DFT results

crystal  space group  system  theory  work function [eV]
Ti2Co2Pd(101)  P4/mbm  6.6 Å thin film  r²SCAN  3.75